Li2NbO6Ta (C2, #5), +1% uniaxial strain parallel to [001] by PW91 -> m_e* 2.12 m0
O6Pb2SnTi (I4mm, #107) by revPBE -> m_e* 0.33 m0